Calculated properties

With PBEsol, we obtain for a (001) film of RbAgS3 (about 10 Å thick (on the ordered crystal's own axes), with Te for the outermost S) a theoretical direct band gap of 1.306 eV.